Calculated properties

Within r2SCAN+rVV10, the band of the antisymmetric C-H stretch of CH3 bonded to C (the higher in wavenumber of 2 such; one mode per cell) at the reacting site after the step Hf(NEtMe)4 → Hf(NEtMe)3* + NEtMe* on bare α-quartz SiO2(0001), closed by siloxane bridges (in-plane cell area of 1.4 nm²) (remark: the product may have lower forms) is found to have a mean bond length ⟨r⟩ of the stretching bonds of 1.090 angstrom and a Cartesian IFC between the bonded atoms in the bond direction of 30.6 eV/Å².